Calculations on SrGeV2O8 (C2/m) with r2SCAN yield an electron density of states mass of 7.9 m_e, an effective density of conduction states at 300 K of 5.6e+20 per cm³, a distance to the next conduction band of 0.30 eV, a hole mass of 2.3 m_e, a hole density of states mass of 2.9 m_e and an effective density of valence states at 300 K of 1.3e+20 per cm³.